Compound	Symmetry	Case	Method	Mean nearest-neighbor separation [Å]	Distance between the top and bottom atomic planes of the slab [Å]	Shortest interatomic distance d_min [Å]
TiMoGeSi3 (100)	C2, No. 5	thickness t = 6.2 Å	GGA-PBEsol	2.526	4.421	2.442